DFT results

GGA-PBEsol predicts that Cu2AgIr in Pmm2, orthorhombic has a wavenumber of the lowest-lying optical phonon at the Brillouin zone centre (negative if imaginary) of 69.82 1/cm, an electron-phonon coupling parameter of 0.508 and an electron mean free path (EMFP) at 300 K of 5.934 nm.
r²SCAN gives BaGeF6 in Fm-3m a wavenumber of the lowest-lying optical phonon at the Brillouin zone centre (negative if imaginary) of -27.54 1/cm, a mean high-frequency relative permittivity of 1.797, a n_∞ (orientational average) of 1.340 and a n_e − n_o of 0.000.
SevenNet-l3i5 (machine-learned potential) predicts that Ga2Si2O7 in C2/m, monoclinic has a wavenumber of the lowest-lying optical phonon at the Brillouin zone centre (negative if imaginary) of 84.26 1/cm.
MACE-MPA-0 (machine-learned potential) predicts that Rh2Pt in Immm has a wavenumber of the lowest-lying optical phonon at the Brillouin zone centre (negative if imaginary) of 116.4 1/cm.
MACE-MPA-0 (machine-learned potential) predicts that La2RhSe in R-3m has a wavenumber of the lowest-lying optical phonon at the Brillouin zone centre (negative if imaginary) of 58.86 1/cm.
GGA-PBEsol gives Ga2SiTe in I-42d, tetragonal a wavenumber of the lowest-lying optical phonon at the Brillouin zone centre (negative if imaginary) of 56.17 1/cm, a κ_l,avg (300 K) of 9.528 W/(m·K) and a basal-plane (⊥ c) lattice thermal conductivity at T = 300 K of 9.928 W/(m·K).
r²SCAN predicts that Sr4As2ClBr in P2/m, monoclinic has a wavenumber of the lowest-lying optical phonon at the Brillouin zone centre (negative if imaginary) of 53.14 1/cm, a mean high-frequency relative permittivity of 5.050 and a n_∞ (orientational average) of 2.247.
GGA-PBEsol predicts that In5AlAs3Bi3 in P3m1, trigonal (lattice fixed to that of In5AlAs3Sb3) has a wavenumber of the lowest-lying optical phonon at the Brillouin zone centre (negative if imaginary) of 15.55 1/cm.